Computed values

At the HISS level, Si4GeSn3 (Pmm2) (at 2 GPa) shows a calculated E_gap of 0.59 eV.
At the N12 level, MgHg4STe4 (I-4m2) (+0.75% biaxial strain in the (001) plane) shows a calculated E_gap of 0.00 eV.
According to HSE06+D3(BJ), 1T-vanadium diselenide (P-3m1) (+0.8% biaxial strain in the (0001) plane) has a calculated E_gap of 0.00 eV.
According to rVV10, BClBrI (P21/m) (at 3 GPa) has a lowest optical-branch frequency at the BZ center (negative for an imaginary mode) of 39.26 cm^-1.